First-principles data

| Formula | Theory | Volume [Å³ per atom] |
|---|---|---|
| double perovskite MgLa2ZrO6 | r2SCAN meta-GGA | 13.3 |